Simulation summary

Q: What does Boltzmann equation in r²SCAN+rVV10 give for orthorhombic Ga2 Ge1 Mg1 N4 (Cmc2₁) (temperature: 300)?
A: The directionally averaged lattice thermal conductivity κL at 300 K from the r2SCAN phonon BTE is 88.61 W m⁻¹ K⁻¹, the smallest principal value of the lattice thermal conductivity tensor at 300 K from r²SCAN with van der Waals interactions is 82.9 W m⁻¹ K⁻¹, the κL,max/κL,min at 300 K (r2SCAN, BTE) is 1.20, the average phonon broadening relative to mode frequency at 300 K from the BTE with the r2SCAN functional is 0.40 % and the Wigner coherence term as a fraction of the total lattice thermal conductivity at 300 K (r2SCAN, Boltzmann transport) is 0.23 %.

Q: What does Boltzmann equation in r²SCAN give for tetragonal ZnTiN₂ (zinc titanium nitride) (P4̄m2) (temperature: 300, grain: 20)?
A: The directionally averaged lattice thermal conductivity κL at 300 K from the r2SCAN phonon BTE is 39.28 W m⁻¹ K⁻¹, the worst-direction phonon thermal conductivity kph at 300 K (Boltzmann transport, r2SCAN) is 29.33 W m⁻¹ K⁻¹, the κL,max/κL,min at 300 K (r2SCAN, BTE) is 1.51, the average phonon broadening relative to mode frequency at 300 K from the BTE with the r2SCAN functional is 0.97 %, the Wigner coherence term as a fraction of the total lattice thermal conductivity at 300 K (r2SCAN, Boltzmann transport) is 0.32 % and the direction-averaged κL (r2SCAN, 300 K, 20 nm grains) is 8.9 W m⁻¹ K⁻¹.

Task: estimate the Boltzmann equation in r²SCAN result for rhombohedral Dy₂O₃ (dysprosium oxide) (R3̄c) (temperature: 300).
Answer: directionally averaged lattice thermal conductivity κL at 300 K from the r2SCAN phonon BTE 12.71 W m⁻¹ K⁻¹, smallest principal value of the lattice thermal conductivity tensor at 300 K calculated with the r²SCAN functional 11.7 W m⁻¹ K⁻¹, κL,max/κL,min at 300 K (r2SCAN, BTE) 1.13, average phonon broadening relative to mode frequency at 300 K from the BTE with the r2SCAN functional 1.90 % and Wigner coherence term as a fraction of the total lattice thermal conductivity at 300 K (r2SCAN, Boltzmann transport) 2.00 %

Task: estimate the Boltzmann equation in r²SCAN result for cubic Mg3 O4 Zn1 (Pm3̄m) (temperature: 300).
Answer: directionally averaged lattice thermal conductivity κL at 300 K from the r2SCAN phonon BTE 22.72 W m⁻¹ K⁻¹, smallest principal value of the lattice thermal conductivity tensor at 300 K calculated with the r²SCAN functional 22.7 W m⁻¹ K⁻¹, κL,max/κL,min at 300 K (r2SCAN, BTE) 1.00, average phonon broadening relative to mode frequency at 300 K from the BTE with the r2SCAN functional 1.52 % and Wigner coherence term as a fraction of the total lattice thermal conductivity at 300 K (r2SCAN, Boltzmann transport) 2.75 %

Q: What does Boltzmann equation in r²SCAN give for tetragonal As1 Cd1 Sb3 Zn1 (P4₁) (temperature: 300)?
A: The directionally averaged lattice thermal conductivity κL at 300 K from the r2SCAN phonon BTE is 3.75 W m⁻¹ K⁻¹, the worst-direction phonon thermal conductivity kph at 300 K (Boltzmann transport, r2SCAN) is 3.24 W m⁻¹ K⁻¹, the κL,max/κL,min at 300 K (r2SCAN, BTE) is 1.24, the average phonon broadening relative to mode frequency at 300 K from the BTE with the r2SCAN functional is 1.51 % and the Wigner coherence term as a fraction of the total lattice thermal conductivity at 300 K (r2SCAN, Boltzmann transport) is 2.28 %.

Task: estimate the Boltzmann equation in r²SCAN result for monoclinic Ge1 Hg1 K2 Te6 Zn2 (C2/c) (temperature: 300).
Answer: directionally averaged lattice thermal conductivity κL at 300 K from the r2SCAN phonon BTE 0.28 W m⁻¹ K⁻¹, worst-direction phonon thermal conductivity kph at 300 K (Boltzmann transport, r2SCAN) 0.19 W m⁻¹ K⁻¹, κL,max/κL,min at 300 K (r2SCAN, BTE) 1.74, mean phonon Γ/ω (r2SCAN, 300 K) 6.8 % and relative coherence contribution to the lattice thermal conductivity at 300 K (r2SCAN) 53 %

Q: What does Boltzmann equation in r²SCAN give for KHf2Pt2BiSb2 (P3m1) (temperature: 300)?
A: The directionally averaged lattice thermal conductivity κL at 300 K from the r2SCAN phonon BTE is 2.42 W m⁻¹ K⁻¹, the smallest principal value of the lattice thermal conductivity tensor at 300 K calculated with the r²SCAN functional is 0.59 W m⁻¹ K⁻¹, the maximum-to-minimum directional phonon thermal conductivity ratio at 300 K from the r²SCAN functional is 5.7, the mean phonon Γ/ω (r2SCAN, 300 K) is 1.2 % and the Wigner coherence term as a fraction of the total lattice thermal conductivity at 300 K (r2SCAN, Boltzmann transport) is 3.00 %.

Q: What does Boltzmann equation in r²SCAN+rVV10 give for trigonal Mo2 S2 Se4 Si1 (P3̄m1) (temperature: 300)?
A: The directionally averaged lattice thermal conductivity κL at 300 K from the r2SCAN phonon BTE is 30.12 W m⁻¹ K⁻¹, the worst-direction phonon thermal conductivity kph at 300 K (Boltzmann transport, r2SCAN) is 1.10 W m⁻¹ K⁻¹, the κ_lat anisotropy (most conductive over least conductive direction) at T = 300 K in r2SCAN with a dispersion correction is 40.5, the r2SCAN+vdW average phonon linewidth-to-frequency ratio at 300 K is 0.5 % and the Wigner coherence term as a fraction of the total lattice thermal conductivity at 300 K (r2SCAN, Boltzmann transport) is 0.36 %.

Task: estimate the Boltzmann equation in r²SCAN+rVV10 result for cubic Au3 Ta1 Te4 (P4̄3m) (temperature: 300).
Answer: directionally averaged lattice thermal conductivity κL at 300 K from the r2SCAN phonon BTE 1.82 W m⁻¹ K⁻¹, worst-direction phonon thermal conductivity kph at 300 K (Boltzmann transport, r2SCAN) 1.82 W m⁻¹ K⁻¹, κL,max/κL,min at 300 K (r2SCAN, BTE) 1.00, average phonon broadening relative to mode frequency at 300 K from the BTE with the r2SCAN functional 3.05 % and Wigner coherence term as a fraction of the total lattice thermal conductivity at 300 K (r2SCAN, Boltzmann transport) 2.70 %

Task: estimate the Boltzmann equation in r²SCAN result for rhombohedral Ge1 Hf1 Ir1 Li2 Rh1 Si1 Ti1 (R3m) (temperature: 300).
Answer: directionally averaged lattice thermal conductivity κL at 300 K from the r2SCAN phonon BTE 9.86 W m⁻¹ K⁻¹, worst-direction phonon thermal conductivity kph at 300 K (Boltzmann transport, r2SCAN) 7.43 W m⁻¹ K⁻¹, κL,max/κL,min at 300 K (r2SCAN, BTE) 1.49, average phonon broadening relative to mode frequency at 300 K from the BTE with the r2SCAN functional 0.56 % and Wigner coherence term as a fraction of the total lattice thermal conductivity at 300 K (r2SCAN, Boltzmann transport) 1.23 %

Q: What does Boltzmann equation in r²SCAN give for monoclinic Mg1 Mn4 Ni1 O12 Sr2 (C2/m) (temperature: 300) (remark: without scattering by spins)?
A: The directionally averaged lattice thermal conductivity κL at 300 K from the r2SCAN phonon BTE is 13.24 W m⁻¹ K⁻¹, the smallest principal value of the lattice thermal conductivity tensor at 300 K calculated with the r²SCAN functional is 5.62 W m⁻¹ K⁻¹ and the maximum-to-minimum directional phonon thermal conductivity ratio at 300 K from the r²SCAN functional is 3.1.

Q: What does Boltzmann equation in r²SCAN give for 2H-copper scandium oxide (temperature: 300)?
A: The directionally averaged lattice thermal conductivity κL at 300 K from the r2SCAN phonon BTE is 24.72 W m⁻¹ K⁻¹, the worst-direction phonon thermal conductivity kph at 300 K (Boltzmann transport, r2SCAN) is 20.37 W m⁻¹ K⁻¹, the κL,max/κL,min at 300 K (r2SCAN, BTE) is 1.64, the average phonon broadening relative to mode frequency at 300 K from the BTE with the r2SCAN functional is 1.39 % and the Wigner coherence term as a fraction of the total lattice thermal conductivity at 300 K (r2SCAN, Boltzmann transport) is 0.90 %.